| compound | symmetry | functional | result | measured |
|---|---|---|---|---|
| Ca2Pt3 | Immm | DFT (r2SCAN) | mass density 10.61 g cm⁻³; cohesive energy Ec 5.25 eV atom⁻¹; total density of states (TDOS) at EF 0.278 per eV per atom | - |
| BiAl2Te2 | P-3m1 | r²SCAN+D4 | mass density 5.14 g cm⁻³; formation energy ΔEcp relative to the most competing phases 30 meV atom⁻¹ | - |
| PdBr₂ (palladium(II) bromide) | C2/c | r²SCAN+rVV10 | mass density 5.50 g cm⁻³; formation energy ΔEcp relative to the most competing phases 21 meV atom⁻¹; cohesive energy Ec 2.85 eV atom⁻¹ | PdBr2 (P21/c): cohesive energy = 2.47 eV per atom (heats of formation); PdBr2 (monoclinic, P21/c): density = 5.173 g/cm³ (289 K) |
| NaHS·H₂O | C2/m | rev-vdW-DF2 | mass density 1.36 g cm⁻³; formation energy ΔEcp relative to the most competing phases -3 meV atom⁻¹ | - |
| L12 ScGa3 | Pm-3m | DFT (r2SCAN) | mass density 6.25 g cm⁻³; formation energy ΔEcp relative to the most competing phases -45 meV atom⁻¹; cohesive energy Ec 3.65 eV atom⁻¹; total density of states (TDOS) at EF 0.43 per eV per atom | - |
| S₂SeZr | Pm | r²SCAN+rVV10 | mass density 4.46 g cm⁻³; formation energy ΔEcp relative to the most competing phases 3 meV atom⁻¹; cohesive energy Ec 5.09 eV atom⁻¹ | - |
| ScHSe | P-6m2 | r²SCAN+rVV10 | mass density 5.03 g cm⁻³; formation energy ΔEcp relative to the most competing phases -74 meV atom⁻¹; cohesive energy Ec 4.54 eV atom⁻¹ | - |
| Ca₃O₇Ti₂ | Cmc2₁ | DFT (r2SCAN) | mass density 3.81 g cm⁻³; formation energy ΔEcp relative to the most competing phases 11 meV atom⁻¹; cohesive energy Ec 6.36 eV atom⁻¹ | density = 3.75 g/cm³ (annealed at 1200 C) |
| L10 RhTi | - | DFT (r2SCAN) | mass density 8.51 g cm⁻³; formation energy ΔEcp relative to the most competing phases 25 meV atom⁻¹; cohesive energy Ec 5.85 eV atom⁻¹; total density of states (TDOS) at EF 1.23 per eV per atom | RhTi (phase not stated): density = 8.31 g/cm³ |
| LaRePO | P4/nmm | DFT (r2SCAN) | mass density 8.74 g cm⁻³; formation energy ΔEcp relative to the most competing phases 11 meV atom⁻¹; cohesive energy Ec 6.40 eV atom⁻¹; total density of states (TDOS) at EF 0.31 per eV per atom | - |
| AcSbSeTe₃ | P4mm | r²SCAN+rVV10 | mass density 7.23 g cm⁻³; cohesive energy Ec 3.78 eV atom⁻¹; total density of states (TDOS) at EF 0.227 per eV per atom | - |
| Ba₃F₄MgTe₂ | I-4m2 | DFT (r2SCAN) | mass density 4.94 g cm⁻³; formation energy ΔEcp relative to the most competing phases 109 meV atom⁻¹; cohesive energy Ec 4.74 eV atom⁻¹ | - |
| CsBaLaF6 | I4mm | DFT (r2SCAN) | mass density 4.81 g cm⁻³; formation energy ΔEcp relative to the most competing phases 71 meV atom⁻¹; cohesive energy Ec 5.31 eV atom⁻¹ | - |
| F₃H₂NZn₂ | Pc | r²SCAN+rVV10 | mass density 4.03 g cm⁻³; cohesive energy Ec 3.54 eV atom⁻¹ | - |
| IRuTcY₂ | P6₃mc | r²SCAN+rVV10 | mass density 6.62 g cm⁻³; cohesive energy Ec 5.30 eV atom⁻¹; total density of states (TDOS) at EF 0.518 per eV per atom | - |
| B₄NdRh₂Ru₂ | P-4 | DFT (PBEsol) | mass density 8.91 g cm⁻³; total density of states (TDOS) at EF 0.56 per eV per atom | - |
| BrScTe | Pmmn | vdW-DF3-opt2 | mass density 4.69 g cm⁻³; formation energy ΔEcp relative to the most competing phases 24 meV atom⁻¹ | - |
| Cd₂CuGaTe₄ | I-42m | r²SCAN+rVV10 | mass density 5.89 g cm⁻³; formation energy ΔEcp relative to the most competing phases 24 meV atom⁻¹; cohesive energy Ec 2.87 eV atom⁻¹ | - |
| RuSi₃Zr | I4mm | DFT (r2SCAN) | mass density 5.78 g cm⁻³; cohesive energy Ec 5.69 eV atom⁻¹; total density of states (TDOS) at EF 0.478 per eV per atom | - |
| KLi2F3 | P-62m | r²SCAN+rVV10 | mass density 1.98 g cm⁻³; formation energy ΔEcp relative to the most competing phases 136 meV atom⁻¹; cohesive energy Ec 4.12 eV atom⁻¹ | - |
| AlNaSe₂ | I-42d | DFT (PBEsol) | mass density 3.35 g cm⁻³ | - |
| AgBiO₂ | P2₁/m | DFT (r2SCAN) | mass density 8.08 g cm⁻³ | - |
| Mg₇O₁₈Te₃Zn₂ | C2/c | DFT (r2SCAN) | mass density 4.86 g cm⁻³; cohesive energy Ec 4.57 eV atom⁻¹ | - |
| Cs₂O₅S₂ | P2₁/m | r²SCAN+rVV10 | mass density 3.86 g cm⁻³; formation energy ΔEcp relative to the most competing phases 97 meV atom⁻¹; cohesive energy Ec 4.19 eV atom⁻¹ | - |